Crystal	Case	Functional	Remark	Breaking Al-O bond distance at the TS [Å]	Absolute value of the transition-state imaginary frequency, frozen slab [cm-1]	q_ads(TS), net Bader charge [e]	Zero-point energy contribution to the forward activation barrier [eV]
reaction Al(CH3CH(CH2)CH3)(hfac)* → Al(CH3CH(CH2)CH3)* + hfac* on Al-terminated θ-CuAl2(001)	hfac: hexafluoroacetylacetonate	rev-vdW-DF2	the barrier may be too low, as DFT didn't follow the whole path	2.55	57	-1.81	-0.04